Simulation summary

MgNi2 (P63/mmc)
functional: r2SCAN
crystallographic density Dx: 6.11 g/cm³
energy relative to competing phases: -63 meV/atom
E_coh: 3.84 eV atom⁻¹
density of states at the Fermi level: 1.05 per eV per atom

Na2CoO3 (C2/m, #12), double counting: following, kelvin: 600
functional: PBEsol+DMFT at 600 K
relative spectral weight of the magnetic ions at the poorer edge of that gap: 0.0 %

Cs2GeP2 (Ibam, #72)
functional: PBE
net spin moment: 0.00 μB per atom

Mo2B4C (P63/mmc)
functional: r2SCAN
atomic volume: 8.8 Å^3/atom

Na2Cu2IrO6 (C2/m, #12)
functional: r2SCAN
heat of formation: -1.08 eV atom⁻¹

CsKH2 (R-3m)
functional: HSE06
computed min. direct gap: 3.55 eV

YBO2Se (Cmc2_1, #36)
functional: PBE
computed min. direct gap: 2.80 eV

Cs3NbF8 (I-42m, #121)
functional: r2SCAN
heat of formation: -3.29 eV atom⁻¹

europous sulfate (F-43m, #216)
functional: r2SCAN
atomic volume: 15.0 Å^3/atom

Pt2Te3 (P2_1/m, #11)
functional: r2SCAN+D4
heat of formation: -0.37 eV atom⁻¹

K2(NH3)H2 (P-1, #2)
functional: PBE
heat of formation: -0.25 eV atom⁻¹

Mn9Be4Ga3 (P4/mmm, #123)
functional: r2SCAN
net spin moment: 1.21 μB per atom

Ba2Pt4CuSn (I-42m)
functional: r2SCAN
atomic volume: 22.9 Å^3/atom

dipotassium diselenide (P-62m, #189)
functional: PBE
heat of formation: -0.95 eV atom⁻¹

MgZnBe4N4 (R3m, #160)
functional: HSEsol
atomic volume: 8.1 Å^3/atom

NiVN (P3m1, #156)
functional: r2SCAN
largest local moment: 0.79 Bohr magnetons
μ_0M_s: 0.24 T
magnitude of the spin polarization at the Fermi level: 5 %
lowest energy among non-FM spin configurations, referenced to FM: 23 meV per magnetic atom

lithium calcium aluminium fluoride (P-31c, #163)
functional: HSE06
net spin moment: 0.00 μB per atom

RuOs4Ir4 (I4/mmm, #139)
functional: PBE
heat of formation: 0.02 eV atom⁻¹

Zn2SiS4 (I-4, #82)
functional: r2SCANh
atomic volume: 20.0 Å^3/atom

(POCl3)(P4O9) (Cm, #8)
functional: r2SCAN+D4
computed energy gap: 4.95 eV

MgMnIrSn (F-43m, #216)
functional: r2SCAN
atomic volume: 16.5 Å^3/atom

La6Al2As7 (R-3, #148)
functional: PBE
atomic volume: 27.8 Å^3/atom

Cu2SiSe3 (Cmc2_1, #36)
functional: HSE06
net spin moment: 0.00 μB per atom

CaPtSi3 (I4mm)
functional: r2SCAN
crystallographic density Dx: 6.03 g/cm³
E_coh: 5.04 eV atom⁻¹
density of states at the Fermi level: 0.27 per eV per atom